First-principles data

r2SCAN-D4//ωB97X-D3(BJ) predicts that the gas-phase EI fragmentation pathway ReH3 + e⁻ → ReH2 + H⁺ + 2e⁻ (remark: not checked against measurements; a ground state's spin is unsure) has a thermodynamic energy threshold E_thr at 0 K of 16.32 eV.
ωB97M-V//ωB97X-D3(BJ) predicts that the gas-phase dissociative electron attachment e⁻ + Mg(OH)(OiPr) → Mg(OiPr)⁻ + OH (remark: not checked against measurements) has a thermodynamic energy threshold E_thr at 0 K of 3.37 eV.
ωB97M-V//ωB97X-D3(BJ) gives the gas-phase dissociative ionization e⁻ + GaCl2Br → GaClBr + Cl⁺ + 2 e⁻ (remark: not checked against measurements) a thermodynamic energy threshold E_thr at 0 K of 17.05 eV.
PBE0-D3(BJ)//ωB97X-D3(BJ) gives dissociative electron ionisation of isolated Pt(CO)4 (products: Pt(CO)3, CO⁺, 2 e⁻) (remark: not checked against measurements) a thermodynamic energy threshold E_thr at 0 K of 14.71 eV.
ωB97M-V//ωB97X-D3(BJ) predicts that the gas-phase dissociative electron attachment e⁻ + CHFCl → CHCl + F⁻ (remark: not checked against measurements; a ground state's spin is unsure) has a thermodynamic energy threshold E_thr at 0 K of 1.47 eV.
r2SCAN-D4//ωB97X-D3(BJ) gives the gas-phase dissociative ionization e⁻ + SnH3(iPr) → SnH2(iPr) + H⁺ + 2 e⁻ (remark: not checked against measurements) a thermodynamic energy threshold E_thr at 0 K of 16.69 eV.
PBE0-D3(BJ)//ωB97X-D3(BJ) gives the gas-phase dissociative electron attachment e⁻ + CMe4 → CH2tBu + H⁻ (parent molecule: neopentane) (remark: not checked against measurements) a thermodynamic energy threshold E_thr at 0 K of 3.61 eV.
B2GP-PLYP-D3(BJ)//ωB97X-D3(BJ) predicts that the gas-phase dissociative ionization e⁻ + BCl(OtBu) → BCl⁺ + OtBu + 2 e⁻ (remark: not checked against measurements) has a thermodynamic energy threshold E_thr at 0 K of 14.10 eV.
PBE0-D3(BJ)//ωB97X-D3(BJ) gives the gas-phase dissociative ionization e⁻ + HfCpH2 → HfCpH + H⁺ + 2 e⁻ (remark: not checked against measurements; a ground state's spin is unsure; a structure keeps a stray imaginary mode) a thermodynamic energy threshold E_thr at 0 K of 16.69 eV.
PBE0-D3(BJ)//ωB97X-D3(BJ) gives the gas-phase dissociative ionization e⁻ + Mo(NtBu)2Br → Mo(NtBu)2 + Br⁺ + 2 e⁻ (remark: not checked against measurements; a ground state's spin is unsure) a thermodynamic energy threshold E_thr at 0 K of 15.92 eV.
B2GP-PLYP-D3(BJ)//ωB97X-D3(BJ) predicts that the gas-phase ion-pair formation e⁻ + IrCp(CO)(PMe3) → IrCp(PMe3)⁻ + CO⁺ + e⁻ (remark: not checked against measurements) has a thermodynamic energy threshold E_thr at 0 K of 16.57 eV.
r2SCAN-D4//ωB97X-D3(BJ) predicts that the gas-phase EI fragmentation pathway Rh(OH)2 + e⁻ → [Rh(OH)]⁺ + OH + 2e⁻ (remark: not checked against measurements; a ground state's spin is unsure) has a thermodynamic energy threshold E_thr at 0 K of 11.65 eV.
B2GP-PLYP-D3(BJ)//ωB97X-D3(BJ) gives the electron-capture-induced dissociation of vapor-phase Sb(NH2) into NH2 and Sb⁻ (remark: not checked against measurements; a ground state's spin is unsure) a thermodynamic energy threshold E_thr at 0 K of 1.36 eV.
PBE0-D3(BJ)//ωB97X-D3(BJ) gives the gas-phase dissociative electron attachment e⁻ + TaF5(OMe2) → TaF4(OMe2)⁻ (as loosely held pieces) + F (remark: not checked against measurements) a thermodynamic energy threshold E_thr at 0 K of 4.93 eV.
PBE0-D3(BJ)//ωB97X-D3(BJ) gives the electron-impact fragmentation of InHF2 gas into the cation InF2⁺ and the atomic anion H⁻ (remark: not checked against measurements) a thermodynamic energy threshold E_thr at 0 K of 11.23 eV.
ωB97M-V//ωB97X-D3(BJ) predicts that the gas-phase dissociative electron attachment e⁻ + Si2H5Cl → Si2H5⁻ + Cl (parent molecule: chlorodisilane) (remark: not checked against measurements) has a thermodynamic energy threshold E_thr at 0 K of 2.69 eV.
r2SCAN-D4//ωB97X-D3(BJ) predicts that the gas-phase ion-pair formation e⁻ + (SiMe2OMe)2O → CH3Si(O)(CH3)OCH3⁻ + SiMe2(OMe)⁺ + e⁻ (parent molecule: 1,3-dimethoxytetramethyldisiloxane) (remark: not checked against measurements) has a thermodynamic energy threshold E_thr at 0 K of 8.84 eV.
PBE0-D3(BJ)//ωB97X-D3(BJ) gives the gas-phase dissociative ionization e⁻ + GeMe3(SiCl3) → GeMe2(SiCl3)⁺ + CH3 + 2 e⁻ (remark: not checked against measurements) a thermodynamic energy threshold E_thr at 0 K of 10.12 eV.
r2SCAN-D4//ωB97X-D3(BJ) gives the gas-phase dissociative electron attachment e⁻ + TiCl(OMe)3 → Ti(OMe)3 + Cl⁻ (remark: not checked against measurements) a thermodynamic energy threshold E_thr at 0 K of 0.99 eV.
B2GP-PLYP-D3(BJ)//ωB97X-D3(BJ) predicts that the gas-phase dissociative ionization e⁻ + GeH3(OtBu) → GeH3 + OtBu⁺ (rearranged) + 2 e⁻ (remark: not checked against measurements) has a thermodynamic energy threshold E_thr at 0 K of 9.64 eV.
PBE0-D3(BJ)//ωB97X-D3(BJ) predicts that the gas-phase ion-pair formation e⁻ + GeHMeCl2 → GeMeCl2⁺ + H⁻ + e⁻ (remark: not checked against measurements) has a thermodynamic energy threshold E_thr at 0 K of 10.36 eV.
r2SCAN-D4//ωB97X-D3(BJ) gives the gas-phase dissociative ionization e⁻ + AlI2 → AlI⁺ + I + 2 e⁻ (remark: not checked against measurements) a thermodynamic energy threshold E_thr at 0 K of 10.49 eV.
PBE0-D3(BJ)//ωB97X-D3(BJ) predicts that the gas-phase dissociative electron attachment e⁻ + PdH2 → PdH⁻ + H (remark: not checked against measurements; a species has a lower, rearranged form) has a thermodynamic energy threshold E_thr at 0 K of -0.01 eV.
PBE0-D3(BJ)//ωB97X-D3(BJ) predicts that the gas-phase dissociative electron attachment e⁻ + InMe(OiPr) → In(OiPr)⁻ + CH3 (remark: not checked against measurements) has a thermodynamic energy threshold E_thr at 0 K of 0.41 eV.